Calculated properties

| Crystal | Symmetry | Theory | ⟨ħω_p⟩ [eV] |
|---|---|---|---|
| AcNi2Ge2 | #15 | r2SCAN, from the Fermi surface | 3.10 |
| Pt2Ge3 | Pnma | r2SCAN+rVV10, from the Fermi surface | 3.89 |
| Ho2Ir2Si | Immm | r2SCAN, from the Fermi surface | 4.43 |
| In3Se2 | R-3m | r2SCAN+rVV10, from the Fermi surface | 3.78 |
| La4C5Cl2 | C2/m | r2SCAN, from the Fermi surface | 2.67 |
| TlSe-type In0.5Ga0.5Te | - | r2SCAN+rVV10, from the Fermi surface | 0.58 |
| ZrGe | Pm-3m | r2SCAN, from the Fermi surface | 5.49 |
| AgBiTe2 | #166 | r2SCAN+rVV10, from the Fermi surface | 0.39 |
| HfReSi | P-62m | r2SCAN, from the Fermi surface | 2.36 |
| YHf3N4 | #194 | r2SCAN, from the Fermi surface | 5.30 |
| Ca4S3 | R-3m | r2SCAN+rVV10, from the Fermi surface | 1.22 |
| Nb2Se3 | P21/m | r2SCAN, from the Fermi surface | 1.72 |